Computed values

| Crystal | Space group | Case | measured | Functional | Remark | Result |
|---|---|---|---|---|---|---|
| CrRh3 | Pm-3m | - | - | PBEsol | - | lattice parameter a 3.739 Å |
| ZnGa<sub>2</sub>O<sub>4</sub> | I4<sub>1</sub>/amd | Pd<sub>Ga</sub> defect, substituted fraction x = 1/8 | - | r2SCAN | - | lattice parameter a 5.964 Å; lattice parameter c 8.308 Å; ⟨d⟩ from the doped site to its 6 NNs 2.093 Å; volume change per atom 1.577 % |
| ordered Sn<sub>0.2</sub>Ge<sub>0.6</sub>Si<sub>0.2</sub> | Cm | Al<sub>Ge</sub> defect (site 4 of 6), substituted fraction x = 1/18 | - | r2SCAN | - | lattice parameter a 13.63 Å; unit-cell edge length b 4.091 Å; lattice parameter c 10.06 Å; ⟨d⟩ from the doped site to its 4 NNs 2.481 Å; volume change per atom 0.197 % |
| Ti<sub>4</sub>ZnGe<sub>7</sub> | I-4m2 | Si<sub>Ge</sub> defect (site 3 of 5), Si doping level: 14.3% | - | r2SCAN | - | lattice parameter a 3.638 Å; lattice parameter c 28.39 Å; ⟨d⟩ from the doped site to its 8 NNs 2.646 Å; volume change per atom -1.407 % |
| D022 NbPd<sub>3</sub> | I4/mmm | Y<sub>Nb</sub> defect, substituted fraction x = 1/9 | - | r2SCAN | - | lattice parameter a 3.924 Å; lattice parameter c 8.045 Å; ⟨d⟩ from the doped site to its 12 NNs 2.872 Å; volume change per atom 1.415 % |
| Cu3Au-type TiPt<sub>3</sub> | - | - | a = 3.898 Å (L1_2, 298 K) | PBEsol | - | lattice parameter a 3.900 Å |
| Rb<sub>2</sub>SnAs<sub>2</sub> | Ibam | Te<sub>As</sub> defect, substituted fraction x = 1/12 | - | HSE06 | - | lattice parameter a 7.578 Å; unit-cell edge length b 14.19 Å; lattice parameter c 7.046 Å; ⟨d⟩ from the doped site to its 2 NNs 3.056 Å; volume change per atom 2.079 % |
| Rb2MnF5 | P4/mmm | Ti substituting for Mn, 1 in 4 | - | r2SCAN | - | lattice parameter a 6.127 Å; lattice parameter c 4.111 Å; ⟨d⟩ from the doped site to its 6 NNs 1.878 Å; volume change per atom 2.467 % |
| tetragonal Nb<sub>4</sub>N<sub>3</sub> | - | Se<sub>N</sub> defect (site 1 of 2), substituted fraction x = 1/15 | - | r2SCAN | - | lattice parameter a 4.464 Å; lattice parameter c 8.657 Å; ⟨d⟩ from the doped site to its 6 NNs 2.503 Å; volume change per atom 3.617 % |
| Ti<sub>2</sub>Pt | I4/mmm | - | - | r2SCAN | - | lattice parameter a 3.148 Å; lattice parameter c 9.602 Å |
| ScGeSb3Te7 | P3m1 | - | - | r2SCAN+rVV10 | - | lattice parameter a 4.237 Å; lattice parameter c 24.08 Å |
| chalcopyrite CdGeAs<sub>2</sub> | - | Bi<sub>Cd</sub> defect, substituted fraction x = 1/8 | - | r2SCAN | - | lattice parameter a 6.060 Å; lattice parameter c 11.31 Å; ⟨d⟩ from the doped site to its 4 NNs 2.848 Å; volume change per atom 2.831 % |
| Mg<sub>2</sub>Cd<sub>3</sub>S<sub>4</sub>Te | I-4m2 | - | - | r2SCAN | - | lattice parameter a 4.224 Å; lattice parameter c 29.10 Å |
| ScGa3Al2N6 | R3 | P substituting for N (site 2 of 4), 1 in 24 | - | r2SCAN | - | lattice parameter a 5.635 Å; lattice parameter c 15.41 Å; ⟨d⟩ from the doped site to its 4 NNs 2.266 Å; volume change per atom 2.648 % |
| Ta<sub>2</sub>MoSe<sub>4</sub>Te<sub>2</sub> | P3m1 | - | - | r2SCAN+rVV10 | - | lattice parameter a 3.475 Å; lattice parameter c 20.73 Å |
| Mn<sub>3</sub>Fe<sub>4</sub>Co<sub>2</sub>Ni | Pmmm | - | - | PBEsol | doubtful | lattice parameter a 2.438 Å; unit-cell edge length b 3.480 Å; lattice parameter c 12.22 Å; ρ 9.044 g cm⁻³; average nearest-neighbor distance ⟨d<sub>NN</sub>⟩ 2.428 Å; minimum nearest-neighbour distance 2.425 Å |